{"formula": "a free-standing (-111) film of 6 cation layers cut from monoclinic (P21/c) Hf0.5Zr0.5O2", "case": "Hf and Zr in alternate planes, bare, doped with 2 Lu for Hf and 1 O vacancy per 44 Å² cell, dopants in the middle layers", "xc": "one-shot HSE06 on r2SCAN+rVV10 orbitals and geometries", "remark": "not checked against measurements", "Lu solution energy with bixbyite Lu2O3 as source and monoclinic HfO2 as sink [eV per Lu]": 0.658}